When TiNbGe2Si2 (space group C2, No. 5) is calculated with DFT-PBEsol, the formation energy from the elements is -0.55 eV/atom.
We ran DFT (LDA) on a free-standing 2D crystal of VReSe2S2 and found that its formation energy from the elements is -0.78 eV/atom.